Simulation summary

## GaSb doped to 10^18.7 cm⁻³ with zinc, grown at 400 °C in 10^−1 bar of hydrogen with the anion chemical potential a fraction 0.6 of the way from the anion-poor to the anion-rich limit, and subsequently annealed at 400 °C
VASP (PBEsol) results
log10 of the holes per cm³: 18.89
acceptor level: 0.0105 eV
supersaturation: -0.646 eV

## half-Heusler LuPdSb in F-43m
r²SCAN+rVV10 results
energy of formation: -1.17 eV/atom